Calculated properties

Q: What does r2SCAN give for an In atom (with a share of the trapped electrons; neighbours O at 2.10, 2.15 and 2.21 Å; nearest metal In at 3.07 Å; 2.59 Å from the defect) at interstitial H (charge -1; as a hydroxyl; nearest metals In at 2.6 Å, In at 2.6 Å, In at 2.9 Å, In at 3.2 Å and In at 3.5 Å) in amorphous In-Ga oxide (In:Ga = 3:1) (remark: such values missed their lab check, which had only other elements; a learned potential made the glass; metals trap two of the electrons, and in HSE06 such forms are almost never as stable as charge +1; the sign means little, as η is near 1)?
A: The ¹¹⁵In NQCC (C_Q) is -236 MHz and the asymmetry ηQ of the quadrupole coupling tensor is 0.92.

Task: estimate the RPBE on rescaled r2SCAN geometries result for a freestanding [100]-oriented nanowire, 2.04 nm in diameter, of WSi2 (I4/mmm) (78 atoms per repeat, as W26Si52) (remark: functionals differ widely on its moments; its moments gain little, and may vanish with more k-points).
Answer: DOS at EF 0.466 states/(eV atom)

Q: What does transition-state theory with Eckart tunneling on r2SCAN-D4//ωB97X-D3(BJ) give for the gas-phase oxygen transfer CoCl2 + N2O → CoOCl2 + N2 (remark: the same calculation in ωB97M-V missed its lab check on rates; a far lower saddle may exist)?
A: The log10 k at 100 °C (high-pressure limit, k in cm³ molecule⁻¹ s⁻¹) is -23.2, the log10 k at 200 °C (high-pressure limit, k in cm³ molecule⁻¹ s⁻¹) is -20.8, the log10 k at 300 °C (high-pressure limit, k in cm³ molecule⁻¹ s⁻¹) is -19.1 and the log10 k at 400 °C (high-pressure limit, k in cm³ molecule⁻¹ s⁻¹) is -17.9.

Task: estimate the harmonic transition-state theory on optB88-vdW//rev-vdW-DF2 result for the reaction ZrCp2Cl2* + Al(C2H5)2* → ZrCp2Cl* + Al(C2H5)2Cl* on Al-terminated D023-ZrAl3(110) (remark: the same calculation in rev-vdW-DF2 missed its lab check on barriers; only an estimate, as no saddle converged; a reactant or product has no intact minimum).
Answer: log10 kb (s⁻¹ per site, unit coverages) at 300 °C 3.1

Task: estimate the PBE0-D3(BJ) on r2SCAN+rVV10 geometries result for one Cl2 molecule in GeS2 in the amorphous state (at one cell's bottleneck, in a ring of 9 Ge and 9 S atoms, centred 2.16 Å from the nearest atom of the undisturbed glass, closest contact Cl to S 3.08 Å) (remark: not checked against measurements; a learned potential made the glass; for the intact gas, which may also react with the glass; one of the path's saddles is unconfirmed, so the barrier may be too low).
Answer: percolation barrier for permeation through the glass, measured from the free gas 0.16 eV and overall diffusion barrier along the optimal minimum-energy path (MEP) through the glass, referenced to the lowest-energy site 0.73 eV

Task: estimate the LAK with a full core hole on r2SCAN geometries result for an O atom (neighbours In at 2.07 Å (which has 5 O), In at 2.10 Å (5 O), In at 2.18 Å (5 O), In at 2.46 Å (6 O)) in amorphous In-Ga-Zn oxide (In:Ga:Zn = 5:1:3) (defect-free, quenched sample 5, 1 eV broadening, energy scale calibrated to ZnO's measured peak) (remark: not checked against measurements; a learned potential made the glass).
Answer: X-ray absorption cross-section σ at O K-edge peak 1 of 2 0.92 Mb and absolute height of the 2nd of 2 peaks in the oxygen K-edge absorption spectrum 1.08 Mb

Task: estimate the r2SCAN result for Mo migration by the vacancy mechanism in V2N (P-31m) (on V's site, paired with a vacancy of V) (remark: this method missed its lab check; a lower path may be missing).
Answer: activation energy of diffusion at a fixed vacancy concentration 2.48 eV

Q: What does HSE06 give for the complex formed by substitutional silicon on the gallium site and substitutional oxygen on the phosphorus site in GaP (charge -1, spin 1/2, about C1 symmetry, nucleus: P with 4 Ga at 2.35 to 2.57 Å, 2.57 Å from the atom with the most spin) (remark: this charge is never the stable one; the isotropic part lacks core polarization)?
A: The smallest-magnitude principal value of the ³¹P hyperfine tensor is 243 MHz, the ³¹P principal hyperfine coupling constant (intermediate in magnitude) is 251 MHz and the strongest principal phosphorus-31 hyperfine coupling is 267 MHz.

Task: estimate the HSE06-D3(BJ)//r2SCAN+rVV10 result for the etch step *Ta + *OH + HCl(g) → *Ta-Cl + H2O(g) (HCl turning OH into H2O) on amorphous Ta2O5 slab with an areal density of 4.7 OH per nm² (1.27 nm² cell) (remark: not checked against measurements; one patch of a glass that a learned potential made; the surface is metastable, as it has a lower form).
Answer: E_ads before reaction (negative = bound) -0.52 eV, energy change of reaction, separated reactants to products after desorption 0.66 eV, lowest reaction energy found among the sites, separated reactants to separated products -0.57 eV and reaction energy from the separated reactants to the adsorbed products, before desorption -0.58 eV

Task: estimate the ωB97X-D3(BJ) result for the product complex of the gas-phase protolysis Hf(N(CH3)2)3Cp + CH3OH → Hf(N(CH3)2)2(CH3O)Cp + HN(CH3)2 (singlet).
Answer: entropy relative to the separated reactants at 298 K and 1 bar -189.1 J/(mol K) and Hirshfeld fragment charge (first reactant) 0.14 e

Q: What does ωB97X-D3(BJ) give for the gas-phase ligand exchange Ir(acac)(cod) + Al(CH3)3 → Ir(CH3)(cod) + Al(acac)(CH3)2 (acac: acetylacetonate, cod: 1,5-cyclooctadiene)?
A: The Al-O bond length in the second product (bond formed by the reaction) is 1.85 Å, the Al-O Mayer BO (bond formed, product 2) is 1.34 and the Al Hirshfeld charge (product 2) is 0.50 e.

Task: estimate the r2SCAN + T-matrix result for substitutional gold on the carbon site in 3C-SiC (F-43m) (charge +3) (remark: not checked against measurements; the defect's scattering is probably a little low; a charged defect's resonance can depend on the cell's size).
Answer: frequency of the lowest phonon-scattering resonance, sharp or broad, determined from scattering phase shifts 2.4 THz

Q: What does LAK on r2SCAN geometries give for an H atom (neighbours Zn at 1.72 Å (which has 3 O), In at 1.99 Å (5 O); nearest O at 2.60 and 2.85 Å) at an O vacancy holding one H (charge 0; as H on metal; the missing O was bonded to 3 In and 1 Zn; nearest metals Zn at 1.8 Å, In at 2.2 Å, In at 2.4 Å, In at 2.4 Å and Ga at 3.7 Å) in amorphous InGaZnO4 (remark: a learned potential made the glass; it may ionize in a larger cell; this form is never the stable one in HSE06)?
A: The integrated s spin density within the atom's PAW sphere is 0.022 electrons.

Task: estimate the detailed balance with unit sticking on RPBE//rev-vdW-DF2 result for Al(CH3CH(CH2)CH3)I2 adsorbed on Al/Cu-terminated θ-CuAl2(101) (remark: the same calculation in rev-vdW-DF2 missed its lab check on binding energies; some starts fell apart, so it may be short-lived).
Answer: log10 k_des(200 °C) in s⁻¹ 11.6, log10 k_des(300 °C) in s⁻¹ 12.7 and log10 k_des(400 °C) in s⁻¹ 13.4

Task: estimate the PBE0-D3(BJ)/SMD//B3LYP-D4 result for Si–N bond cleavage by aqueous OH⁻ in the silicon nitride cluster model Si(OH)3-NHSi(NH2)3 (3 further explicit waters, etchant at 1 mol/L, associative path) (remark: this method missed its lab check).
Answer: G(reactant complex) − G(separated reactants) at 25 °C 0.3 kJ mol⁻¹, activation free energy from the separated reactants to the first transition state (Si–O bond formation) at 25 °C 47.5 kJ mol⁻¹, G(first intermediate, adduct) − G(separated reactants) at 25 °C 27.3 kJ mol⁻¹, free energy of the hydrogen-transfer transition state TS2 with respect to the isolated reactants at 25 °C 53.6 kJ mol⁻¹, Gibbs free energy of the second intermediate (adduct) relative to the separated reactants at 25 °C 37.6 kJ mol⁻¹ and Gibbs free energy change from the isolated reactants to the third transition state (coupled Si-N cleavage and H transfer) at 25 °C 40.6 kJ mol⁻¹

Q: What does HISS give for Ge replacing Ga near the interface of an amorphous Al2O3 layer on amorphous InGa3Zn2O8 (0.6 Å into the amorphous InGa3Zn2O8 from interface 1, at a site bonded to 4 O) (remark: one site in one model; the same calculation in HSE06 missed its lab check)?
A: The U_eff = E(q+1) + E(q−1) − 2E(q) at q = 0 is -1.41 eV.

Q: What does harmonic transition-state theory on optB88-vdW//rev-vdW-DF2 give for the reaction Ru(dmbd)(CO)3* → Ru(dmbd)(CO)2* + CO* on Ru(0001) precovered with 3.8 CO per nm² (1.59 nm² cell, dmbd: 2,3-dimethylbutadiene) (remark: the same calculation in rev-vdW-DF2 missed its lab check on clean surfaces' barriers; a ligand is bound by another atom than usual; an adsorbed state may be short-lived; may be too fast, as any rise to the separated fragments isn't counted)?
A: The base-10 logarithm of the forward reaction rate constant in s⁻¹ at 200 °C is 9.1, the base-10 logarithm of the forward reaction rate constant in s⁻¹ at 300 °C is 9.8 and the base-10 logarithm of the forward reaction rate constant in s⁻¹ at 400 °C is 10.3.

Task: estimate the r2SCAN+rVV10 result for single W adatom on a free-standing pristine 1T-PtS2 monolayer (remark: this method missed its lab check; may not be converged; at its deepest site the atom has taken the place of one Pt, which it pushed off).
Answer: E_sheet + E_free atom − E_sheet+atom at the most stable site 5.98 eV and energy at the most stable site relative to bulk W 2.38 eV

Q: What does rev-vdW-DF2 give for an ordered monolayer of the carboxylic acid C7H6O2 (R-COOH → RCOO* + H*, R = phenyl, H* on a surface anion) on bare rutile GeO2(110) (3.74 molecules per nm², 2 per cell) (remark: this kind of calculation missed its lab check; sensitive to the slab's thickness; such changes were mostly too negative)?
A: The work function shift ΔΦ on coating (vacuum-level step, excluding band bending) is -2.81 eV.

Q: What does r2SCAN give for As on Ga's site next to B on Ga's site in zinc-blende GaAs (F-43m) (charge +2, Cs symmetry, atom: the defect's B, with 4 As as neighbours)?
A: The ωE (stiffest axis, all other atoms clamped) is 502 cm-1, the Einstein wavenumber along the intermediate principal axis (all other atoms fixed) is 484 cm-1 and the ν̃_E (softest axis, all other atoms fixed) is 433 cm-1.

Task: estimate the HSE06 result for N replacing O near the interface of an amorphous HfO2 layer on amorphous InGa3Zn2O8 (2.3 Å into the amorphous InGa3Zn2O8 from interface 1, at a site bonded to 2 Ga + 1 In) (remark: one site in one model; includes a wider rearrangement of the stack; not converged with the cell's size; its depth differs with its charge; this method missed its lab check).
Answer: U_eff = E(q+1) + E(q−1) − 2E(q) at q = +4 1.37 eV and U_eff = E(q+1) + E(q−1) − 2E(q) at q = +3 0.11 eV

Task: estimate the r2SCAN+rVV10 with HSE06 band edges result for interstitial Au in 2H-MoTe2 (P63/mmc) (remark: a lower state may be missing; a charge may not be stable).
Answer: zero-phonon energy for hole capture at a centre of charge 0 0.98 eV, relaxation energy for hole capture in charge state 0 0.21 eV and 300 K emission peak width (FWHM) for capture of a VBM hole by the 0 charge state 0.25 eV

Q: What does RPBE//r2SCAN+rVV10 give for the etch step (*GeH)(*Si)2Si(OH) + HF(g) + H2O(g) → (*Si)2SiF(OH) + *GeH2 + H2O(g) (HF breaking the Si-Ge dimer bond, with H2O as the proton's relay) on OH/H-terminated Si0.5Ge0.5(100) (OH on Si and H on Ge in each dimer, alternating sides of the row) (at the Si that starts bonded to O at 1.66, Si at 2.35, Si at 2.36 and Ge at 2.47 Å, whose 2.47 Å bond breaks, 1.22 nm² cell) (remark: not checked against measurements; one random arrangement of the alloy)?
A: The E_coads (both molecules before reaction, negative when bound) is -0.57 eV, the ΣE(isolated products) − ΣE(isolated reactants) is -0.91 eV, the reaction energy from separated reactants to adsorbed products is -0.95 eV and the desorption energy E_des of the volatile product is 0.04 eV.

Task: estimate the r2SCAN+rVV10 result for an O atom (bonded to C and Hf; O-C 1.42 Å, O-Hf 1.94 Å) of intact adsorbed Hf(OtBu)4 on a-Al2O3 functionalized with OH at 7.2 groups/nm² (coverage 0.45 per nm²) (remark: one small patch, and a learned potential made the glass; the surface is metastable, as it has a lower form; partly dissociated, with a bond stretched by over 18%; a bond of the surface opens).
Answer: height above the topmost non-hydrogen atom of the adsorbate-free surface 2.4 Å

Q: What does ωB97X-D3(BJ) give for the TaBr5 + GeH4 → TaHBr4 + GeH3Br ligand-exchange transition state in the gas phase (singlet path)?
A: The magnitude of the imaginary wavenumber is 236 cm-1, the bond length d_Ta–Ge of the additional bond between the two reacting species is 3.33 Å, the Ta–Ge Mayer BO (additional inter-reactant bond) is 0.16 and the Hirshfeld fragment charge (first reactant) is -0.08 e.

Q: What does r2SCAN with HSE06 band edges give for substitutional cobalt on the aluminum site in Ga3AlP4 (P-43m) (an ordered alloy) (remark: such peaks were too low in GaN; this method missed its lab check on levels)?
A: The luminescence band maximum for radiative capture of an electron by the defect with charge 0 is 1.40 eV.

Q: What does optB86b-vdW on r2SCAN geometries give for rhodium impurity atoms dissolved in TaC (Fm-3m) (rich limits set by the pure elements or spontaneous vacancies, ignoring other compounds) (remark: the same calculation in r2SCAN missed its lab check)?
A: The activation energy for Ta-vacancy-mediated diffusion at equilibrium under Ta-rich conditions, referenced to the most stable site is 7.46 eV, the Q (V_C mechanism, equilibrium, Ta-rich, from the most stable site) is 3.38 eV, the Q (V_Ta mechanism, equilibrium, C-rich, from the most stable site) is 6.86 eV and the activation energy for C-vacancy-mediated diffusion at equilibrium under C-rich conditions, referenced to the most stable site is 5.17 eV.

Q: What does DD-PBE0 on HSE06 geometries give for the complex formed by substitutional scandium on the aluminum site and substitutional oxygen on the nitrogen site in AlN (charge 0, spin 1/2, about C1 symmetry, nucleus: Al with 3 N at 1.89 to 1.92 Å and 1 O at 1.96 Å, 2.94 Å from the atom with the most spin)?
A: The e²qQ/h of ²⁷Al is 9.25 MHz and the ∫(ρ↑ − ρ↓) dV over the atom's Voronoi cell is 0.190 electrons.

Q: What does r2SCAN give for an O atom (bonded to 1 In and 2 Ga; 3.51 Å from the defect) (the higher in shift of 2 such) at an O vacancy (charge +2; the missing O was bonded to 2 In and 1 Ga; nearest metals In at 1.6 Å, Ga at 2.6 Å, In at 2.6 Å, Ga at 3.1 Å and Ga at 3.6 Å) in amorphous In-Ga oxide (In:Ga = 1:2) (remark: not checked against measurements; a learned potential made the glass; includes a lasting rearrangement of the glass; without the cell's charged background, about 0.2 eV higher per unit of positive charge; with the core hole its sign may differ)?
A: The O 1s BE shift (initial state only) vs. mean O BE of the defect-free film is -0.63 eV and the initial-state chemical shift of the O 1s XPS binding energy from the same atom's defect-free value is 0.02 eV.

Q: What does HSE06 on r2SCAN+rVV10 geometries give for HfO2 (Pbcn, SG 60) with praseodymium at 6.25% of cation sites, charge neutrality being kept by oxygen vacancies at 1.56% of oxygen sites (stress-free, one quasi-random Hf30Pr2O63 cell) (remark: not checked against measurements; 4f levels left out)?
A: The HOMO offset relative to the polar orthorhombic Pca2_1 phase, with levels aligned at the anions is -0.24 eV and the conduction band minimum relative to that of the polar Pca21 phase (aligned at the anions) is -0.29 eV.

Q: What does rev-vdW-DF2 give for bilayer MoSSe with the Se–Se interface (S–Mo–Se/Se–Mo–S) and AbA BcB stacking (under a vertical pressure of 2 GPa, sites lettered from the bottom, anions in capitals) (remark: not checked against measurements; sensitive to the choice of valence shells)?
A: The interlayer spacing d (between the facing atomic planes) is 3.001 Å.

Q: What does HSE06 ΔSCF on r2SCAN+rVV10 geometries give for an Al atom (bonded to 3 O of the surface) of the adsorbed product of the step O-H* + (O)2AlMe* → (O)3Al* + CH4 (earlier: AlMe3 monomer binds at O-H and loses Me as CH4, then the grafted group loses Me as CH4 to another O-H) on a-SiO2 functionalized with OH at 4.1 groups/nm² (coverage 0.69 per nm²) (remark: its lab check passed, but had no case like this; one small patch, and a learned potential made the glass; the surface is metastable, as it has a lower form; its calibration, in a metal, may not carry over; the product may have lower forms)?
A: The Al 2p3/2 BE (vs. E_vac of the adsorbate-free surface, one-point calibration to experiment) is 81.73 eV.